HfCl4 on dehydrated amorphous SiO2 with strained, exposed Si and 1.4 free OH/nm², not dissociated, surface concentration 0.69E14 cm-2 by RPA+rSE@PBEsol//r2SCAN+rVV10 (remark: not checked against measurements; one small patch, and a learned potential made the glass; the surface is metastable, as it has a lower form; at best metastable, as a reacted form is lower in r2SCAN+rVV10) -> energy of adsorption, negative when adsorption is favorable -1.22 eV